DFT results

Calculations on HfZr4MoN6 (P3m1) with r2SCAN-L yield a density of states N(E) averaged over approximately E_F ± 0.4 eV of 0.423 states/eV per atom.
With PET-MAD-S 1.6 (machine-learned potential), we obtain for Ca2Y4Pt5Au (I4/mmm) a bulk modulus B_0 of 73 GPa.
Calculations on MgZnPb2As4 (I-4) with HISS yield a calculated band gap of 0.29 eV.
Calculations on LaZn5P (P4/mmm) (on the lattice of LaPd5P) with r2SCAN yield a calculated band gap of 0.00 eV.